Simulation summary

PET-OMAD-S (machine-learned potential) gives w-BN (space group P63mc) (+2.4% uniaxial strain along [1-100], other dimensions held) an energy difference ΔE with respect to the unstrained lattice of 8.846 meV per atom and an applied uniaxial stress (σ > 0 for tension) of 19.77 GPa.
MACE-MPA-0 (machine-learned potential) gives Ti4CN3 (space group Cmmm) (+2.4% uniaxial strain along [001]) an energy difference ΔE with respect to the unstrained lattice of 7.675 meV per atom and an applied uniaxial stress (σ > 0 for tension) of 10.51 GPa.
GFN1-xTB (tight binding) gives Ti₇NbC₄ (titanium niobium carbide) (space group R3m, No. 160) ((101̄0) plane strained biaxially by +2.4%) an energy difference ΔE with respect to the unstrained lattice of 14.51 meV per atom and a mean in-plane stress (negative in compression) of 7.338 GPa.
DFT (LDA) predicts that VSbO₅ (space group Amm2, No. 38) (+6.75% shear, axes [001] and [010]) has an energy difference ΔE with respect to the unstrained lattice of 0.978 meV per atom and a shear stress τ of 0.649 GPa.
Stillinger-Weber (force field) gives Cd4SeTe3 (space group Cm) (-1.2% biaxial strain in the (100) plane) an energy difference ΔE with respect to the unstrained lattice of 2.601 meV per atom and a mean in-plane stress (negative in compression) of -1.087 GPa.
SevenNet-l3i5 (machine-learned potential) predicts that SnSi11 (space group R3) (+4.5% biaxial strain in the (0001) plane, other dimensions held) has an energy difference ΔE with respect to the unstrained lattice of 44.87 meV per atom and a mean in-plane stress (negative in compression) of 6.673 GPa.
PET-OMAD-S (machine-learned potential) gives Hf₃C₂N (space group C2/m, No. 12) ((010) plane strained biaxially by +2.25%) an energy difference ΔE with respect to the unstrained lattice of 18.58 meV per atom and a mean in-plane stress (negative in compression) of 10.86 GPa.
PET-MAD-S 1.6 (machine-learned potential) predicts that AlBSb₂ (space group R3m, No. 160) (+2.25% (0001) biaxial strain, out-of-plane dimension fixed) has an energy difference ΔE with respect to the unstrained lattice of 10.46 meV per atom and a mean in-plane stress (negative in compression) of 3.001 GPa.
PET-OMat-S (machine-learned potential) predicts that Al₂Ga₂SiO₈ (space group C2/m, No. 12) (under uniaxial strain of +0.8% in the [100] direction) has an energy difference ΔE with respect to the unstrained lattice of 0.318 meV per atom and an applied uniaxial stress (σ > 0 for tension) of 1.234 GPa.
EAM (force field) gives Fe6PtNi (space group P4/mmm) (+1% biaxial strain in the (001) plane) (remark: doubtful: it relaxed to a cell whose proportions differ from the given one's by over 8%) an energy difference ΔE with respect to the unstrained lattice of 1.405 meV per atom and a mean in-plane stress (negative in compression) of 1.967 GPa.
DFT (LDA) gives B1 MgO (+4.5% (111) biaxial strain, out-of-plane dimension fixed) an energy difference ΔE with respect to the unstrained lattice of 44.60 meV per atom and a mean in-plane stress (negative in compression) of 15.78 GPa.
PET-OMat-S (machine-learned potential) predicts that SnGeSi₂O₈ (space group P1, No. 1) ((001) plane strained biaxially by -1.5%) has an energy difference ΔE with respect to the unstrained lattice of 1.429 meV per atom and a mean in-plane stress (negative in compression) of -0.889 GPa.
vdW-DF2 gives Si₂GeO₆ (space group C2, No. 5) ((001) plane strained biaxially by -3%) an energy difference ΔE with respect to the unstrained lattice of 7.358 meV per atom and a mean in-plane stress (negative in compression) of -3.145 GPa.
MACE-MPA-0 (machine-learned potential) gives Sc₄InN₅ (scandium indium nitride) (space group R3̄m, No. 166) (-3% (0001) biaxial strain, out-of-plane dimension fixed) an energy difference ΔE with respect to the unstrained lattice of 35.79 meV per atom and a mean in-plane stress (negative in compression) of -17.47 GPa.
DFT-PBEsol predicts that wurtzite InSb (+1.5% shear, axes [0001] and [112̄0]) has an energy difference ΔE with respect to the unstrained lattice of 0.385 meV per atom and a shear stress τ of 0.241 GPa.
SevenNet-0 (machine-learned potential) predicts that HfZrTiN₃ (hafnium zirconium titanium nitride) (space group P3m1, No. 156) ((0001) plane strained biaxially by +2.25%) has an energy difference ΔE with respect to the unstrained lattice of 11.40 meV per atom and a mean in-plane stress (negative in compression) of 7.297 GPa.
SevenNet-l3i5+D3(BJ) (machine-learned potential) gives Sc₅Al₃N₈ (scandium aluminum nitride) (space group R3̄m, No. 166) (under uniaxial strain of -1.5% in the [11̄00] direction) an energy difference ΔE with respect to the unstrained lattice of 2.137 meV per atom and an applied uniaxial stress (σ > 0 for tension) of -4.684 GPa.
DFT-PBE gives Y₂ZnO₄ (yttrium zinc oxide) (space group R3m, No. 160) ((112̄0) plane strained biaxially by -4.5%) an energy difference ΔE with respect to the unstrained lattice of 25.36 meV per atom and a mean in-plane stress (negative in compression) of -5.580 GPa.
PET-MAD-S 1.6+D3(BJ) (machine-learned potential) gives ferroelectric LiNbO3 (space group R3c) (-2% uniaxial strain along [11-20]) an energy difference ΔE with respect to the unstrained lattice of 2.311 meV per atom and an applied uniaxial stress (σ > 0 for tension) of -3.538 GPa.
r²SCAN+rVV10 gives CrZrCN (space group R3m, No. 160) ((0001) plane strained biaxially by -0.5%) (remark: not the ground state; doubtful) an energy difference ΔE with respect to the unstrained lattice of 1.030 meV per atom and a mean in-plane stress (negative in compression) of -2.826 GPa.
PET-OMat-S (machine-learned potential) predicts that Cu2ZnGeTe4 (space group I-42m) (+0.8% biaxial strain in the (001) plane) has an energy difference ΔE with respect to the unstrained lattice of 0.687 meV per atom and a mean in-plane stress (negative in compression) of 0.479 GPa.
DFT-PBE gives Mn₃Co₃Pt₂ intermetallic (space group P4mm, No. 99) ((001) plane strained biaxially by +2%) (remark: not the ground state; doubtful) an energy difference ΔE with respect to the unstrained lattice of 3.963 meV per atom.
PET-MAD-S 1.6 (machine-learned potential) gives CsInCl2 (space group Cmcm) (+3% shear strain between [100] and [001]) an energy difference ΔE with respect to the unstrained lattice of 0.285 meV per atom and a shear stress τ of 0.075 GPa.
PET-OMat-S (machine-learned potential) predicts that IrRhAl₂ intermetallic (space group P4/mmm, No. 123) ((001) plane strained biaxially by +2%) has an energy difference ΔE with respect to the unstrained lattice of 11.15 meV per atom and a mean in-plane stress (negative in compression) of 6.671 GPa.